Calculated properties

AuAg₈ (I4/mmm), (100) slab, 12.9 Å film / r2SCAN meta-GGA (remark: doubtful) / average DOS within approximately ±0.2 eV of the Fermi level: 0.258 states/eV per atom
Ta₅Nb₃C₂N₂ (P3m1), neutral missing C atom (v_C) (site 2 of 2), 48-atom cell, from the pure elements / DFT-LDA (remark: doubtful: it includes the strain energy of another functional's geometry) / E_form: 3.04 eV
MnPd₁₄Ga (P4/mmm), neutral Mn on the Pd site (Mn_Pd) (site 3 of 5), 32-atom cell / DFT (PBEsol) / average DOS within approximately ±0.4 eV of the Fermi level: 1.126 states/eV per atom / spin polarization near E_F: 6.50 % / total spin magnetic moment of the cell: 14.35 Bohr magnetons / maximum atom-resolved spin moment: 3.935 Bohr magnetons
LaO3 (Cmcm) / HISS (remark: doubtful) / theoretical smallest valence-to-conduction band gap at the same k-point: 0.647 eV
K2Li2RhO4 (C2/m) / DFT (PBEsol) / maximum atom-resolved spin moment: 0.538 Bohr magnetons
TiNbVIr (F-43m), (110) surface, 13.1 Å film / HSE12s / theoretical band-gap energy: 0.00 eV
BeZn₂STe₂ (P6₃mc), (101̄0) slab, 3.5 Å film / HSE06 hybrid DFT / theoretical smallest valence-to-conduction band gap at the same k-point: 2.937 eV
SnSi₂N₄ (Cc) / HSE12s / theoretical width of the largest electronic gap close to E_F: 3.811 eV / theoretical HOMO-LUMO gap: 3.811 eV
InGa₂N₂As (P3m1), (112̄0) slab, 5.3 Å film / r2SCAN meta-GGA / nearest-neighbor distance averaged over all atoms: 2.007 Å / film thickness (nucleus to nucleus): 4.656 Å / shortest interatomic distance: 1.844 Å
Mo₃VS₄Te₄ (Imm2), neutral missing Mo atom (Va_Mo) (4-fold site), 24-atom cell, from the pure elements / PET-MAD-S 1.6 (machine-learned potential) (remark: doubtful: it includes the strain energy of another functional's geometry) / E_form: 4.04 eV
AgF (P6₃/mmc), (101̄0) slab, 7.9 Å film / HSE12 / theoretical band-gap energy: 1.86 eV; vs observed: bulk AgF (Fm-3m): band gap 2.8 eV
ordered HgSe₀.₂Te₀.₈ (Cm) / Stillinger-Weber (force field) / volume: 32.5 Å3/atom
Mg₂Al₃GaO₈ (R3̄m) / DFT (PBEsol) / theoretical band-gap energy: 4.41 eV
SnBi₂As (C2/m) / MACE-MPA-0 (machine-learned potential) (remark: doubtful: it relaxed to a cell whose proportions differ from the given one's by over 8%) / volume: 29.5 Å3/atom
MgCd2SSe2 (Cmc21) / HISS / theoretical band-gap energy: 2.83 eV
WAgCu, slab cut parallel to the (100) plane, about 11 Å thick / BEEF-vdW / average DOS within approximately ±0.2 eV of the Fermi level: 0.628 states/eV per atom